First-principles data

Crystal	Space group	System	Functional	Nearest S–Ta separation [Å]	Nearest S–N separation [Å]	S offset from the closest perfect-lattice Ta position (a vacancy) [Å]	d(S–nearest vacant N site) [Å]
TaN	P-62m	S migration by the interstitial mechanism, at rest S takes a site of N and pushes that atom out, at the highest saddle for diffusion along [001], S next to 4 Ta and 2 N, host Ta/N displaced off the lattice sites	r2SCAN	2.19	2.39	1.31	1.4